DFT results

## N2H4 adsorbed on Mo(321) precovered with 12.6 NH per nm², 1.11 nm² cell
rev-vdW-DF2 results
shortest adsorbate-to-substrate N–Mo bond distance: 2.23 angstrom
adsorbate N–H bond length: 1.03 angstrom
adsorbate N–N bond length: 1.56 angstrom

## (CH3)3CN adsorbed on Si-terminated tetragonal MoSi2(112) precovered with 7.3 N per nm², 1.24 nm² cell
rev-vdW-DF2 results
remark: the surface itself rearranges; an adsorbed state may be short-lived; the layer has a lower arrangement that the search missed; may include a further rebuilding of the surface
shortest adsorbate-to-substrate N–Mo bond distance: 2.44 angstrom